Calculated properties

Compound & Symmetry & Case & Theory & Calculated minimum vertical band gap [eV] \\
\hline
As2 Ba1 Ca1 Li2 & P-3m1, trigonal & on the lattice of Li2BaCaP2 & HSE06 & 1.508 \\